| Crystal | System | Functional | Remark | Result |
|---|---|---|---|---|
| a Si dangling bond (backed by two Si and one Ge) near the interface of SiO2 on Si0.5Ge0.5(001) strained to Si | 0.8 Å into the Si0.5Ge0.5 from interface 2, total charge 0, reaction: Si-H + HF → Si-F + H2 | HSE06 | one path at one site in one model; not checked against measurements | E$_a$,rev 1.74 eV |
| the reaction SiBr2Cl2* → SiBrCl2* + Br* on Si-terminated ZrSi2(021) (axes c < a < b) | - | rev-vdW-DF2 | not checked against measurements | reaction energy E$_{rxn}$, non-interacting separate adsorbates -1.82 eV |
| first transition state (TS1) along the pathway by which H$_3$PO$_4$ breaks the Hf–O bond of HfF$_3$-OHf(OH)$_3$ (a cluster representing HfO$_2$) in water | 3 further explicit waters, etchant at 1 mol/L, a path on which the metal first binds the new group; at this point: Hf-O forms | ωB97M-V/SMD//B3LYP-D4 | - | Wiberg index of the scissile Hf–O bond to the leaving group 0.91; IAO charge on the central Hf atom 1.91 e; IAO charge on the leaving O -0.83 e; Wiberg bond index of the forming Hf–O bond 0.06 |
| low quartz (silica) | defect pair of As replacing Si and Al replacing Si, spin-polarized, total moment 1 μB at charge state -1 and 0 μB at charge state -2 | r2SCAN | one charge is never the lowest (negative U); the pair isn't bound at some charges; such values missed their lab check | free-to-bound emission linewidth at 0 K (hole capture in charge state -2) 0.64 eV |
| Pt(111), with a quarter layer of O in fcc hollows (2×2) | recoil ejection of O from the surface, outermost O atom with 3 O-Pt bonds to the surface, recoil along the outward surface normal, 1.07 nm² cell, 0 K | r2SCAN | - | mean O-Pt bond length between it and the substrate before the kick 2.02 Å; initial Bader charge of the O recoil atom -0.70 e; mean partial charge from Bader analysis on the platinum attached to it before momentum transfer 0.23 e |
| amorphous In-Ga-Zn oxide (In:Ga:Zn = 1:4:1) | Ga atom (bonded to 4 O; 2.42 Å from the defect) at interstitial H (charge +1; as a hydroxyl; nearest metals Ga at 2.4 Å, Ga at 2.4 Å, Ga at 2.8 Å, Zn at 3.0 Å and Ga at 3.1 Å) | LAK on r2SCAN geometries | such values missed their lab check; a learned potential made the glass; the sign means little, as η is near 1 | ⁷¹Ga quadrupolar coupling constant C_Q 16.7 MHz |
| gaseous Ni(allyl)2 | name: bis(allyl)nickel | binary-encounter-Bethe (BEB) theory on G0W0 levels//ωB97X-D3(BJ) | not checked against measurements | electron-impact ionisation rate coefficient for Maxwellian electrons at kT = 2 eV 1.1e-15 m³/s; electron-impact ionisation rate coefficient for Maxwellian electrons at kT = 3 eV 6.4e-15 m³/s; electron-impact ionisation rate coefficient for Maxwellian electrons at kT = 5 eV 3.4e-14 m³/s; electron-impact ionisation rate coefficient for Maxwellian electrons at kT = 10 eV 1.6e-13 m³/s |
| Si(100)-(2×1), with one Cl on each dimer atom | F atom (bonded to Si of the surface; 1.4 Å below the adsorbate-free surface's top heavy atom) of reacted SF4 (split into F2S (with no bond to the surface) and 2 × F (on Si)), coverage 0.85 per nm² | HSE06 ΔSCF on r2SCAN+rVV10 geometries | not checked against measurements; other products may be lower | E$_B$(F 1s) minus mean E$_B$ of the 4 F bonded to S in gaseous SF$_4$ -2.40 eV |